| Crystal | Symmetry | System | Method | Remark | Result |
|---|---|---|---|---|---|
| Ti2ZnSn | P4/mmm, #123 | cell parameters taken from Ti2ZnAl | DFT-r2SCAN | - | ρλ perpendicular to the c-axis 8.722 10⁻¹⁶ Ω m²; bulk resistivity × MFP, c direction 20.13 10⁻¹⁶ Ω m² |
| MgRh2NiC | P4/mmm | -2.4% biaxial strain in the (110) plane | DFT-HSE06 | without LO-TO splitting | highest optical phonon frequency at Γ 590 cm⁻¹ |
| InMoO4F | C2/m, #12 | under uniaxial strain of -1.5% in the [001] direction | r2SCAN+rVV10 | doubtful: it relaxed to a cell whose proportions differ from the given one's by over 8% | E(ε) − E(0) 0.117 meV atom⁻¹; axial stress under uniaxial loading (tensile positive) -0.148 GPa |
| CsCl-type IrAl | - | biaxially strained by +2.25% in the (110) plane | r2SCAN-L | - | mean density of states in a window of roughly ±0.2 eV centred on EF 0.330 states/eV per atom; mean carrier speed at the Fermi energy 3.541 10⁵ m/s; E(ε) − E(0) 15.93 meV atom⁻¹; average in-plane normal stress (+ tensile, − compressive) 8.147 GPa |
| Hf2CSi | P63/mmc, #194 | - | DFT-r2SCAN | - | formation energy -0.87 eV atom⁻¹ |
| HfRuCu4 | F-43m, #216 | - | DFT-r2SCAN | - | λ 0.389; conduction-electron mean free path at room temperature 2.769 nm |
| SrPbCl2I2 | P-1 | - | rVV10 | - | θD^el 125.6 K |
| Nb2Pt | I4/mcm, #140 | at a pressure of 12 GPa | DFT-r2SCAN | - | cell length a 6.281 angstrom; c-axis length 5.131 angstrom; theoretical density 12.50 g/cm3; average nearest-neighbour interatomic distance 2.653 angstrom; shortest Nb nearest-neighbour distance 2.697 angstrom; maximum distance from Nb to its first-shell neighbors 2.709 angstrom |
| Sr4CoAu | P4/mmm | - | DFT-HSE06 | - | magnetization M 0.29 μ_B/atom |
| Mg3HgTe4 | P-43m, #215 | - | SG4 | - | highest phonon frequency at q = 0 for the cell used in the calculation 264.9 cm⁻¹; HgTe–MgTe mixing energy (F-43m endmembers as reference) 9.270 meV atom⁻¹ |
| Cu3Si | I4/mmm | - | DFT-PBEsol | - | mean density of states in a window of roughly ±0.2 eV centred on EF 0.241 states/eV per atom; mean carrier speed at the Fermi energy 8.842 10⁵ m/s; Drude ħω_p (rms average over x, y and z) 7.122 eV; in-plane Drude plasma frequency 7.469 eV; Drude ħω_p (c-axis component) 6.374 eV; orientationally averaged ρλ figure of merit 9.413 10⁻¹⁶ Ω m² |
| VNi5 | P-1, #2 | - | HISS | - | theoretical band-gap energy 0.00 eV |
| Au3AlRh2S6 | C2/m, #12 | - | DFT (LDA) | doubtful: it includes the strain energy of another functional's geometry | formation energy -0.62 eV atom⁻¹ |
| Mg2NiAu | Fm-3m | - | DFT-r2SCAN | - | mean density of states in a window of roughly ±0.2 eV centred on EF 0.414 states/eV per atom; mean carrier speed at the Fermi energy 8.339 10⁵ m/s; Drude ħω_p (rms average over x, y and z) 7.321 eV; orientationally averaged ρλ figure of merit 8.210 10⁻¹⁶ Ω m² |
| Pb3PtS7Te | R3m, #160 | - | evGW0@r2SCAN | - | theoretical Eg^dir 1.302 eV |
| GeSi3 | I-42d | - | DFT-r2SCAN | - | cell length a 5.494 angstrom; c-axis length 10.99 angstrom; theoretical density 3.143 g/cm3; average nearest-neighbour interatomic distance 2.368 angstrom |